DFT results

- otherwise clean Si(001)-(2×1) surface, reaction GaCH3* → Ga* + CH3* (decomposition of an adsorbed fragment; the group's CH3 moves to a surface Si atom that is two bonds from its site) bridging the two atoms of one dimer (Si and Si), in-plane supercell area 2.36 nm²: transition-state theory on rev-vdW-DF2//r2SCAN+rVV10 (remark: r2SCAN+rVV10 missed its lab check on barriers; the surface rearranged as it relaxed) log10 kIS→TS (k in s⁻¹, IS = start of the path) at 400 °C 6.4, log10 kIS→TS (k in s⁻¹, IS = start of the path) at 600 °C 7.8, log10 kIS→TS (k in s⁻¹, IS = start of the path) at 800 °C 8.7, log10 kIS→TS (k in s⁻¹, IS = start of the path) at 1000 °C 9.3
- β-Si3N4 (0001) surface with NH2 and NH densities of 6.0 and 6.0 nm⁻², respectively, reaction N-Hf(C5H5)(NMe2)2* + NH3 → N-Hf(C5H5)(NH2)(NMe2)* + HNMe2 (co-reactant's ligand exchange; following N-H* + HfCp(NMe2)3 → N-Hf(C5H5)(NMe2)2* + HNMe2; the grafted Hf is bonded to one NH of the surface), in-plane supercell area 1.50 nm²: transition-state theory on ωB97M-V//r2SCAN+rVV10 (remark: r2SCAN+rVV10 missed its lab check on barriers) log10(k/s⁻¹) from the adsorbed state at 300 °C 5.2, log10(k/s⁻¹) from the adsorbed state at 400 °C 6.1
- pristine Ru(0001) surface, reaction OMe* + H* → MeOH (ligand's removal by adsorbed hydrogen; following MeOH → OMe* + H*), in-plane supercell area 1.01 nm²: transition-state theory on rev-vdW-DF2//r2SCAN+rVV10 (remark: not checked against measurements) log10(k/s⁻¹) at 100 °C -4.6, log10(k/s⁻¹) at 200 °C -0.7, log10(k/s⁻¹) at 300 °C 1.8, log10(k/s⁻¹) at 400 °C 3.6
- amorphous SiO2 with a surface OH concentration of 4.1 × 10¹⁴ cm⁻², etch step (*O)SiF3 + HF(g) + HF(g) → *OH + HF(g) + SiF4(g) (HF breaking the last Si-O back bond, with a second HF as the proton's relay; once the site has reacted with 2 HF), initial first coordination shell of one Si: F at 1.56, 1.57, 1.57 Å and O at 1.60 Å, in-plane cell area 1.45 nm²: transition-state theory on HSE06-D3(BJ)//r2SCAN+rVV10 (remark: r2SCAN+rVV10 missed its lab check on barriers; a higher saddle may lie on the way; one patch of a glass that a learned potential made; one site of one small amorphous model; the products lie above the transition state; the surface is metastable, as it has a lower form) log10(k/s⁻¹) from the adsorbed state at 25 °C -4.2, log10(k/s⁻¹) from the adsorbed state at 250 °C 2.3, log10(k/s⁻¹) from the adsorbed state at 600 °C 5.7
- adsorbate-free Si(001)-(2×1) surface whose three outermost layers are germanium, reaction PH3(g) → PH2* + H* (dissociative adsorption) at the two atoms of one dimer (bare Ge and bare Ge), in-plane supercell area 2.36 nm²: transition-state theory on HSE06-D3(BJ)//r2SCAN+rVV10 (remark: r2SCAN+rVV10 missed its lab check on barriers) log10(k/s⁻¹) from the adsorbed state at 800 °C 7.7, log10(k/s⁻¹) from the adsorbed state at 1000 °C 8.4
- AlN(10-10) with Al-NH2 and N-H surface groups, one on each top Al and N atom, reaction N-H* + SiH2Cl2 → N-SiH2Cl* + HCl (first ligand exchange), in-plane supercell area 0.93 nm²: transition-state theory on rev-vdW-DF2//r2SCAN+rVV10 (remark: r2SCAN+rVV10 missed its lab check on barriers; a barrierless path may exist; a higher saddle may lie on the way; the saddle may be that of another motion) log10(k/s⁻¹) from the adsorbed state at 300 °C 3.4, log10(k/s⁻¹) from the adsorbed state at 400 °C 4.9
- F-covered Mo(110) (3.6 F atoms per nm² on the terrace), etch step *MoF3 + *F → MoF4(g) (the Mo is an adatom, and takes F from the terrace), 1.12 nm² slab cell: transition-state theory on RPBE//r2SCAN+rVV10 (remark: not checked against measurements; a structure isn't fully relaxed; the products lie above the transition state) log10(k/s⁻¹) for barrier crossing at 25 °C 8.6, log10(k/s⁻¹) for barrier crossing at 250 °C 10.4, log10(k/s⁻¹) for barrier crossing at 600 °C 11.3
- mono-Cl-terminated Ge(100)-(2×1) (one Cl bonded to each dimer atom), etch step (*Ge)GeCl3 → *GeCl + GeCl2(g) (GeCl2 leaving; once the site has reacted with 2 Cl2), 1.28 nm² slab cell: transition-state theory on r2SCAN+rVV10 (remark: this method missed its lab check on barriers; includes the strain of a crowded layer) log10(k/s⁻¹) for barrier crossing at 25 °C 5.3, log10(k/s⁻¹) for barrier crossing at 250 °C 8.5, log10(k/s⁻¹) for barrier crossing at 600 °C 10.2
- ScF3(100) slab at its fivefold-coordinated site, ligand transfer F* + Hacac → acac* + HF, which hands acac to a top Sc atom (originally bonded to 5 F), 1.62 nm² slab cell: transition-state theory on rev-vdW-DF2//r2SCAN+rVV10 (remark: r2SCAN+rVV10 missed its lab check on barriers; a higher saddle may lie on the way; a lower path may exist; the products lie above the transition state) log10(k/s⁻¹) from the adsorbed state at 150 °C 1.4, log10(k/s⁻¹) from the adsorbed state at 250 °C 3.4, log10(k/s⁻¹) from the adsorbed state at 350 °C 4.8
- Si(001)-(2×1):H with one P atom immediately below the reaction site, which is itself not part of the H coverage, reaction Cl* + H* → HCl(g) (recombinative desorption) at neighbouring atoms of two dimers in one row (Si-Cl and Si-H), in-plane supercell area 2.36 nm²: transition-state theory on r2SCAN+rVV10 (remark: this method missed its lab check on barriers; the products lie above the transition state) log10(k/s⁻¹) at 400 °C -1.5, log10(k/s⁻¹) at 600 °C 1.9, log10(k/s⁻¹) at 800 °C 4.1, log10(k/s⁻¹) at 1000 °C 5.6
- fluorinated (111)-oriented slab of bixbyite In2O3 with 3.4 × 10¹⁴ fluorine atoms per cm², ligand transfer F* + AlCl(CH3)2 → CH3* + AlFCl(CH3), which hands CH3 to a top In atom (originally bonded to 3 O and 3 F), 1.78 nm² slab cell: transition-state theory on r2SCAN+rVV10 (remark: this method missed its lab check on barriers; a higher saddle may lie on the way; the barrier may be largely the molecule's release from another site; the products lie above the transition state) log10(k/s⁻¹) from the adsorbed state at 150 °C -8.5, log10(k/s⁻¹) from the adsorbed state at 250 °C -4.6, log10(k/s⁻¹) from the adsorbed state at 350 °C -1.8
- clean AlAs (110), reaction Sb (adatom) + As (top layer) → Sb (top layer) + As (adatom) (an adatom's exchange into the top layer), in-plane supercell area 1.36 nm²: transition-state theory on rev-vdW-DF2//r2SCAN+rVV10 (remark: not checked against measurements; a lower path may exist) log10(k/s⁻¹) at 400 °C 2.6, log10(k/s⁻¹) at 550 °C 4.4, log10(k/s⁻¹) at 700 °C 5.6
- otherwise clean Si(001)-2×1 with one C atom in the nearest like top site not bonded to the site, reaction SiH2* → SiH* + H* (decomposition of an adsorbed fragment; the group's H moves to a surface Si atom that is bonded to its site) bridging neighbouring atoms of two dimers in one row (Si and Si), in-plane supercell area 2.36 nm²: transition-state theory on rev-vdW-DF2//r2SCAN+rVV10 (remark: r2SCAN+rVV10 missed its lab check on barriers; a state with two lone dangling bonds may have a lower, spin-polarized form) log10(k/s⁻¹) at 400 °C 8.3, log10(k/s⁻¹) at 600 °C 9.4, log10(k/s⁻¹) at 800 °C 10.1, log10(k/s⁻¹) at 1000 °C 10.5
- clean Si(001)-(2×1), reaction SiH2Cl2(g) → SiHCl2* + H* (dissociative adsorption; SiHCl2 goes to the Si atom and H to the Ga atom) at the two atoms of one dimer (bare Si and bare Ga), in-plane supercell area 2.36 nm²: transition-state theory on r2SCAN+rVV10 (remark: this method missed its lab check on barriers) log10(k/s⁻¹) from the adsorbed state at 800 °C 8.7, log10(k/s⁻¹) from the adsorbed state at 1000 °C 9.2
- hydroxylated α-Al2O3(0001), with 15.3 bridging OH per nm², reaction Ru(dmbd)(CO)3 → Ru(dmbd)(CO)2* + CO (neutral ligand's displacement; dmbd = 2,3-dimethylbutadiene), 1.37 nm² cell: transition-state theory on r2SCAN+rVV10 (remark: not checked against measurements) log10(k/s⁻¹) from the adsorbed state at 100 °C -9.4, log10(k/s⁻¹) from the adsorbed state at 200 °C -4.4, log10(k/s⁻¹) from the adsorbed state at 300 °C -1.2, log10(k/s⁻¹) from the adsorbed state at 400 °C 1.1
- F-covered Nb(110) (0.8 F atoms per nm² on the terrace), etch step *Nb + *F → NbF(g) (the Nb is an adatom, and takes F from the terrace), 1.23 nm² slab cell: transition-state theory on RPBE//r2SCAN+rVV10 (remark: not checked against measurements; a higher saddle may lie on the way; its electronic state is in doubt; the products lie above the transition state) log10(k/s⁻¹) for barrier crossing at 25 °C 4.5, log10(k/s⁻¹) for barrier crossing at 250 °C 8.1, log10(k/s⁻¹) for barrier crossing at 600 °C 10.1
- clean Si(001)-(2×1), reaction BH3(g) → BH2* + H* (dissociative adsorption; BH2 goes to the Sn atom and H to the Si atom) at the two atoms of one dimer (bare Si and bare Sn), in-plane supercell area 2.36 nm²: transition-state theory on rev-vdW-DF2//r2SCAN+rVV10 (remark: r2SCAN+rVV10 missed its lab check on barriers) log10(k/s⁻¹) from the adsorbed state at 400 °C 11.4, log10(k/s⁻¹) from the adsorbed state at 600 °C 11.8, log10(k/s⁻¹) from the adsorbed state at 800 °C 12.0, log10(k/s⁻¹) from the adsorbed state at 1000 °C 12.2
- clean GaN(10-10), reaction Mg(C5H5)2(g) → MgC5H5* + C5H5* (dissociative adsorption; MgC5H5 goes to the N atom and C5H5 to the Ga atom) at two top atoms that surface each other across a trough (bare Ga and bare N), 1.32 nm² cell: transition-state theory on HSE06-D3(BJ)//r2SCAN+rVV10 (remark: r2SCAN+rVV10 missed its lab check on barriers; a higher saddle may lie on the way; a lower path may exist; crowded by its periodic images; the saddle covers only a later part of the step) log10 kIS→TS (k in s⁻¹, IS = start of the path) at 700 °C 10.8, log10 kIS→TS (k in s⁻¹, IS = start of the path) at 900 °C 11.2, log10 kIS→TS (k in s⁻¹, IS = start of the path) at 1100 °C 11.5
- clean (111) surface of copper, etch step HCl(g) → Cl (on 3 Cu) + H (on 3 Cu) (HCl breaking its H-Cl bond), 0.88 nm² slab cell: transition-state theory on r2SCAN+rVV10 (remark: not checked against measurements) log10(k/s⁻¹) from the adsorbed state at 25 °C 11.2, log10(k/s⁻¹) from the adsorbed state at 250 °C 11.4, log10(k/s⁻¹) from the adsorbed state at 600 °C 11.6
- H-covered InN(0001), reaction GaCH3(g) + H* → GaH(CH3)* (insertion in a surface bond) at a surface In atom, H on three top atoms in four, 1.30 nm² cell: transition-state theory on rev-vdW-DF2//r2SCAN+rVV10 (remark: not checked against measurements) log10(k/s⁻¹) from the adsorbed state at 400 °C 6.4, log10(k/s⁻¹) from the adsorbed state at 550 °C 7.6, log10(k/s⁻¹) from the adsorbed state at 700 °C 8.4
- bare Pt(111), reaction MoO2Cl2 → MoO2Cl* + Cl* (dissociative adsorption), 1.07 nm² cell: transition-state theory on r2SCAN+rVV10 (remark: this method missed its lab check on barriers; a higher saddle may lie on the way; a lower path may exist; its electronic state is in doubt; the saddle covers only a later part of the step; the saddle may be that of another motion) log10 kIS→TS (k in s⁻¹, IS = start of the path) at 100 °C 11.4, log10 kIS→TS (k in s⁻¹, IS = start of the path) at 200 °C 11.6, log10 kIS→TS (k in s⁻¹, IS = start of the path) at 300 °C 11.8, log10 kIS→TS (k in s⁻¹, IS = start of the path) at 400 °C 11.9
- clean Ge-terminated Si(001)-(2×1), reaction Bi (second layer) + Ge (top layer) → Bi (top layer) + Ge (second layer) (direct exchange between the top two layers; the two bonded atoms swap places directly, with no adatom or vacancy to help), in-plane supercell area 2.36 nm²: transition-state theory on RPBE//r2SCAN+rVV10 (remark: not checked against measurements) log10(k/s⁻¹) at 400 °C 8.8, log10(k/s⁻¹) at 600 °C 9.8, log10(k/s⁻¹) at 800 °C 10.4, log10(k/s⁻¹) at 1000 °C 10.8